Formula & Space group & Method & Result \\
\hline
SnSiGe2 & I-42d & r2SCAN & average volume per atom 24.6 Å³ per atom \\
Si$_7$C & R3, no. 146 & LDA & ΔH$_{mix}$ from the Ia$\bar{3}$ end members Si and C 54.71 meV atom⁻¹ \\